First-principles data

compound; case; method; remark; energy gained on binding H from an interstitial site 5.5 Å deep in the Si (positive if bound), with EF at the Si valence-band maximum [eV]; H binding energy referenced to an interstitial site 5.5 Å inside the Si (Fermi level at the center of the Si bandgap, positive if favorable) [eV]; Eb (relative to H_i at 5.5 Å depth in Si, EF = EC of Si, positive if bound) [eV]
B on Si's site with added H near the interface of Si4O5N2 on Si(001); 1.1 Å into the Si from interface 1; DFT-r2SCAN; "one site in one model; not checked against measurements"; 1.54; 2.29; 1.98